Computed values

| Crystal | Symmetry | System | Method | Nearest-neighbor distance averaged over all atoms [Å] | Shortest Zr–neighbor distance in the first coordination shell [Å] | Longest Zr–neighbour distance in the first coordination sphere [Å] |
|---|---|---|---|---|---|---|
| ordered Zr0.5Ti0.5O2 | Pmma | (001) plane strained biaxially by -4.5%, remaining dimensions unchanged | GGA-PBEsol | 1.921 | 1.949 | 2.167 |